First-principles data

1. Sc4Cu2GaAl (R-3m): r²SCAN density of states within about 0.4 eV of the Fermi energy 0.631 states/eV per atom